With DFT-r2SCAN, we obtain for Zr6PtIn2 [P-62m] a normalized volume derivative of the magnetic moment, (V/M)(dM/dV) of 8.28 and a bulk modulus −V(∂P/∂V) of 106 GPa.